{"formula": "Pb2SnS2Se", "sg": "P3m1", "case": "(11-20) surface, 4.3 Å film", "xc": "GGA-PBE", "mean distance to the nearest neighbour [Å]": 2.713, "distance between the film's outermost nuclei [Å]": 2.190, "shortest distance between two atoms [Å]": 2.638}
{"formula": "LiBeP (100) surface", "sg": "P4/nmm", "case": "film thickness 7.2 Å", "xc": "HSE06@PBE", "theoretical band gap [eV]": 2.23}
{"formula": "SnMoS4", "sg": "Pmmn", "case": "freestanding sheet, number of layers: 2", "xc": "PBE+D3(BJ)", "mean distance to the nearest neighbour [Å]": 2.447, "height between the outermost atoms [Å]": 8.941, "mean spacing of the layers [Å]": 5.814}
{"formula": "2H-SnS2", "sg": "P-3m1", "case": "Sb replacing Sn (SbSn), (0001)-oriented, in-plane biaxial strain of -1.6%, 1 of 18 sites doped", "xc": "MACE-MPA-0+D3(BJ) (machine-learned potential)", "substitution energy [eV]": 0.95}
{"formula": "Sr2NF (11-20) surface", "sg": "R-3m", "case": "film thickness 7.6 Å", "xc": "PBE0@PBE", "theoretical smallest direct gap [eV]": 2.137}
{"formula": "IrPtGe2", "sg": "Pmn21", "case": "(010) surface, 11.0 Å film", "xc": "LDA", "mean distance to the nearest neighbour [Å]": 2.449, "distance between the film's outermost nuclei [Å]": 10.02, "shortest distance between two atoms [Å]": 2.421}
{"formula": "ordered SnS1.5Te0.5", "sg": "R-3m", "xc": "PET-OMAD-S (machine-learned potential)", "highest zone-centre vibration of the computed cell [cm⁻¹]": 288.5}
{"formula": "LiFeAs (100) surface", "sg": "P4/nmm", "case": "film thickness 3.8 Å", "xc": "GGA-PBEsol", "net moment [μB per atom]": 0.73}
{"formula": "NiAs-type PtSn", "sg": "P63/mmc", "case": "Au substituting for Pt, 1 in 16", "xc": "GGA-PBEsol", "lattice constant a [Å]": 4.142, "lattice constant c [Å]": 5.432, "mean distance from the doped site to its 8 nearest neighbours [Å]": 2.788, "change in volume per atom [%]": 0.728}
{"formula": "LiSi2N3 (110) surface", "sg": "Cmc21", "case": "film thickness 9.1 Å", "xc": "LDA", "ionization potential [eV]": 5.82}
{"formula": "As4P3Br3", "case": "neutral P vacancy defect (VP) (site 2 of 3) in a sheet, simulation box of 30 atoms", "xc": "GGA-PBE", "net spin moment of the cell [μB]": 1, "largest spin moment on one atom [μB]": 0.123}
{"formula": "Cs3K3ZnSe4", "sg": "P63mc", "xc": "PET-OMat-S (machine-learned potential)", "energy of formation [eV per atom]": -1.06}
{"formula": "Ir2Pd3", "sg": "Immm", "case": "(001) surface, 6.8 Å film", "xc": "GGA-PBEsol", "surface energy [J/m²]": 2.13}
{"formula": "Sc3InGa2N6", "sg": "Cm", "case": "C replacing N (CN) (next to 1 Ga and 5 Sc), 1 in every 12 substituted", "xc": "r²SCAN", "lattice constant a [Å]": 16.28, "lattice constant b [Å]": 3.164, "lattice constant c [Å]": 5.468, "mean distance from the doped site to its 6 nearest neighbours [Å]": 2.239, "change in volume per atom [%]": 1.073}
{"formula": "AlSe", "sg": "C2/m", "case": "sheet, 1 layer", "xc": "LDA", "ionization potential [eV]": 5.28}
{"formula": "smithsonite (ZnCO3)", "case": "Sb replacing Zn (SbZn), 1 in every 8 substituted", "xc": "LAK", "net spin moment of the cell [μB]": 1, "largest spin moment on one atom [μB]": 0.361}